| Compound | Symmetry | System | Functional | Remark | Result |
|---|---|---|---|---|---|
| tetragonal Ga4La | #139 | - | GGA-PBEsol | - | density of states within about 0.2 eV of the Fermi level 0.373 states/eV per atom; Drude plasma energy (mean over directions) 4.986 eV; Drude plasma energy (in the basal plane) 5.631 eV; Drude plasma energy (along c) 3.342 eV; resistivity times mean free path, ρλ (mean over directions) 16.23 10⁻¹⁶ Ω m²; resistivity times mean free path, ρλ (in the basal plane) 13.29 10⁻¹⁶ Ω m² |
| Ti2CrMn2Fe | C2/m | on the lattice of Zr2CrMn2Fe | rVV10 | doubtful | density of states within about 0.2 eV of the Fermi level 1.012 states/eV per atom; spin polarisation near the Fermi level 8.31 %; largest spin moment on one atom 2.197 μB |
| tetragonal CuMoRu | #107 | on the lattice of TaRuCu | r2SCAN-L | - | density of states within about 0.2 eV of the Fermi level 1.224 states/eV per atom; mean Fermi velocity 2.072 10⁵ m/s |
| cubic GeHf | #225 | - | r2SCAN-L | - | density of states within about 0.2 eV of the Fermi level 0.229 states/eV per atom; mean Fermi velocity 5.552 10⁵ m/s |
| Au2AgZn | P4/mmm | at 12 GPa | r2SCAN meta-GGA | - | density of states within about 0.2 eV of the Fermi level 0.246 states/eV per atom; mean Fermi velocity 12.67 10⁵ m/s |
| rhombohedral Al3VZr2 | #166 | - | PBEsol+SOC | - | density of states within about 0.2 eV of the Fermi level 0.997 states/eV per atom; largest spin moment on one atom 0.295 μB; largest orbital moment on one atom, in size 0.016 μB |
| tetragonal CaY4 | #87 | - | rVV10 | - | density of states within about 0.2 eV of the Fermi level 1.843 states/eV per atom |
| WV3N4 | Pmm2 | on the lattice of WMo3N4 | GGA-PBEsol | - | density of states within about 0.2 eV of the Fermi level 0.427 states/eV per atom |